crystal	symmetry	system	functional	remark	ω_max(Γ) [cm-1]	measured
rock salt PbSe	-	(001) in-plane biaxial strain of -2%	DFT-r2SCAN	without LO-TO splitting	62	unstrained PbSe (NaCl type, Fm-3m): zone-centre TO phonon 44 cm⁻¹ (77 K)
trigonal SnGe3	P3m1, #156	-	GFN1-xTB (tight binding)	without LO-TO splitting	240	-